First-principles data

zincblende gallium arsenide, Pt interstitial, charge +1, spin 1/2, about C1 symmetry, nucleus: As with 4 Ga at 2.45 to 2.46 Å, 3.77 Å from the atom with the most spin | DD-PBE0 on HSE06 geometries (remark: the isotropic part lacks core polarization) | Fermi contact hyperfine constant of ⁷⁵As: 20.4 MHz | ⁷⁵As anisotropic HFCC (A∥ − A_iso)/2: 6.46 MHz
hexagonal gallium nitride, defect pair of Fe incorporated on the Ga sublattice and As incorporated on the N sublattice, charge +2, spin 5/2, about Cs symmetry, nucleus: As with 1 Fe at 2.32 Å and 3 Ga at 2.35 to 2.42 Å, part of the defect, 2.32 Å from the atom with the most spin | HSE (remark: a state with opposed spins is lower; not HSE06's ground state; the isotropic part lacks core polarization; in a test radical the isotropic part was over 25% off the all-electron value) | Fermi contact hyperfine constant of ⁷⁵As: 7.11 MHz | ⁷⁵As anisotropic HFCC (A∥ − A_iso)/2: 41.1 MHz